Calculated properties

| Compound | Symmetry | Case | Functional | Elastic strain energy [meV atom⁻¹] | Mean in-plane stress (negative in compression) [GPa] |
|---|---|---|---|---|---|
| Br1 Cl1 Lu1 Sc1 Te2 | Pmm2, No. 25 | (001) biaxial strain, ε∥ = +3%, ε⊥ = 0 | r2SCAN+rVV10 | 16.84 | 2.716 |